First-principles data

Within r2SCAN + Kubo-Greenwood on PBEsol geometries, amorphous PtSi (a-PtSi) (melt-quenched, static structure) (remark: this method missed its lab check on glasses; a learned potential made the glass) is found to have a residual dc resistivity of 213 uOhm cm.

Mn substituting for Al at the Σ5 (310)[001] symmetric tilt grain boundary in CsCl-type NiAl (3.86 solute atoms per nm²) was studied in PBEsol, where its manganese solute magnetic moment equals 3.63 Bohr magnetons.